At the DFT (r2SCAN) level, Zr substituting for Al at the Σ9 (221)[1-10] symmetric tilt grain boundary in CsCl-type NiAl (one Zr atom per 0.25 nm² of boundary, pulled along its normal at 0 K with the lateral lattice held, 56-site bicrystal 4.0 Å across at its narrowest with boundaries 14 Å apart) (remark: not checked against measurements; a lower structure of the boundary may exist; a rearranged structure's, as it gave way in part first, so it may depend much on the loading steps; usually a few % past an instability) shows an ideal tensile strength (the highest normal stress) of 21.9 GPa.

According to DFT (PBEsol), polar orthorhombic (Pca21) ZrO2 with Ga on 3.12% of the cation sites and F on 1.56% of the anion sites (stress-free, one quasi-random Zr31GaO63F cell, uniform polarization reversal through the tetragonal structure) (remark: the same calculation in r2SCAN+rVV10 missed its lab check; real films switch at far lower fields) has an intrinsic coercive field from the path's steepest slope (forward) of 9.1 MV/cm and an intrinsic coercive field from the path's steepest slope (backward) of 7.7 MV/cm.

According to ωB97M-V/SMD//B3LYP-D4, NH3-induced Si–Si bond scission in the silicon model cluster Si(SiH3)(OH)2–SiH3 in the aqueous phase (3 additional explicit water molecules, 1 M etchant, associative mechanism) (remark: this method missed its lab check) has an electronic energy of the reactant complex relative to the separated reactants of -42.6 kJ/mol, an electronic energy of the first transition state relative to the separated reactants (Si-N forms) of -15.5 kJ/mol, an electronic energy of the first intermediate relative to the separated reactants (adduct) of -24.0 kJ/mol, an electronic energy of the second transition state relative to the separated reactants (Si-Si breaks) of 23.3 kJ/mol, an electronic energy of the second intermediate relative to the separated reactants (with the bond broken and a new group on the center) of 23.2 kJ/mol and an electronic energy of the third transition state relative to the separated reactants (H transfer) of 35.2 kJ/mol.

At the PBEsol ΔSCF on r2SCAN+rVV10 geometries level, a Cl atom (in Cl3Si; bonded to Si; one of 3 alike) of reacted SiCl4 (split into Cl3H2NSi (with NH2 from the slab, with no bond to the surface) and Cl (on Al)) on AlN(0001) with 75% NH2 and 25% NH3 on the top-layer Al sites (surface concentration Γ = 1.00 nm⁻²) (remark: its lab check passed, but had no case like this; the slab has an unscreened polarization field; the slab's own field lowers the top's lines by roughly 0.55 eV against the substrate's; other products may be lower) shows a core-level Cl 2p3/2 binding energy (from the vacuum level of the adsorbate-free surface, calibrated to one measured line) of 204.65 eV.

According to DFT (r2SCAN), the L12 Al3Sc(111) / CsCl-type RhAl(110) junction (written bottom/top, 5:12 surface unit cells matched, mismatch strain up to 1.5%, each crystal twisted by 19° from the previous one (close-packed rows)) (remark: this method missed its lab check; an idealized interface) has a work of adhesion (between the lower Al3Sc and the upper RhAl) of 2.53 J/m².

At the HSE06-D3//r2SCAN+rVV10 level, ZrCl4/hydroxylated anatase TiO2(001), terminal OH density 4.7 nm⁻² (associative (non-dissociative) adsorption at 0.78 nm⁻²) (remark: not checked against measurements; the real surface's reconstruction is left out) shows an adsorption energy (negative if bound) of -1.83 eV.

According to transition-state theory on r2SCAN+rVV10 (no better than guessing on published processes), the initial uptake of bis(ethylcyclopentadienyl)ruthenium after the inhibitor chlorotrimethylsilane (100 Pa; a layer with a one-molecule gap in each cell wherever it stays) on clean Ru(0001) vs. SiOCH modelled as methylated a-SiO2 with 2.8 Si-CH3/nm² and 1.4 OH/nm² (precursor pressure of 10 Pa) (remark: this method missed its lab check on sticking probabilities; first steps on ideal surfaces, not a film's selectivity; one patch of a glass that a learned potential made; the slab may have a lower form; this approach missed its lab check on selectivity; uptake on Ru(0001) may be too high; uptake on SiOCH may be too high) has a log10 of the uptake rate on Ru(0001) over that on SiOCH (250 °C) of 18.6 and a log10 of the uptake rate on Ru(0001) over that on SiOCH (350 °C) of 15.6.

According to HSE06 on r2SCAN geometries, Ru_i migration in trigonal Nb2N in P-31m (remark: not checked against measurements; a lower, disordered structure isn't counted; a hybrid on so coarse a k-mesh is unreliable in a metal) has a migration barrier (within the (001) plane) of 0.57 eV.